Crystal	Symmetry	System	Method	Remark	Result
AlGaSc2N4	P3m1, trigonal	-	PBEsol	-	hole effective mass mh* harmonically averaged over directions 3.176 m₀; Hill-averaged shear modulus GH 62.86 GPa; Young's modulus (Voigt–Reuss–Hill average) 167.2 GPa; elastic stiffness c11 266.7 GPa; elastic stiffness c12 118.1 GPa
HgTeSeS	C2/m, monoclinic	-	r2SCAN+D3(BJ)	-	hole effective mass mh* harmonically averaged over directions 0.741 m₀; highest zone-center phonon frequency of the computed cell 330.0 1/cm
yttrium niobate	Cmcm, orthorhombic	-	TASK	doubtful	hole effective mass mh* harmonically averaged over directions 2.234 m₀
Mo2W2Te5Se3	Pm, monoclinic	-	rVV10	-	hole effective mass mh* harmonically averaged over directions 1.405 m₀; Hill-averaged shear modulus GH 26.02 GPa; Young's modulus (Voigt–Reuss–Hill average) 64.92 GPa; highest zone-center phonon frequency of the computed cell 299.6 1/cm; energy relative to the composition-weighted average of WMoSe4 and WMoTe4 in their P-6m2 forms 18.14 meV/atom; Poisson's ratio from the Hill-averaged bulk and shear moduli 0.247
NaLaOS	P4/nmm, tetragonal	-	BEEF-vdW	doubtful	hole effective mass mh* harmonically averaged over directions 0.876 m₀
Cd4Sb3AsBr4	Cm, monoclinic	-	MS1	-	hole effective mass mh* harmonically averaged over directions 1.270 m₀
RhZrLiGe	F-43m, cubic	-	MS1	-	hole effective mass mh* harmonically averaged over directions 0.864 m₀
K2Mg2SbP	P4mm	1 + 1 superlattice	r2SCAN+rVV10	doubtful	hole effective mass mh* harmonically averaged over directions 0.593 m₀
InLuSe2	R-3m, rhombohedral	-	PBEsol	-	hole effective mass mh* harmonically averaged over directions 0.176 m₀; Hill-averaged shear modulus GH 26.50 GPa; Young's modulus (Voigt–Reuss–Hill average) 66.28 GPa; elastic stiffness c11 78.28 GPa; elastic stiffness c12 20.15 GPa
HgZn4S3Te2	Imm2	-	PBEsol	doubtful: the gap is so narrow that the bands may be inverted	hole effective mass mh* harmonically averaged over directions 0.464 m₀
SnCuYS3	P21/m, monoclinic	-	r2SCAN	-	hole effective mass mh* harmonically averaged over directions 0.801 m₀
SnIrScMg	F-43m, cubic	-	LDA	-	hole effective mass mh* harmonically averaged over directions 0.466 m₀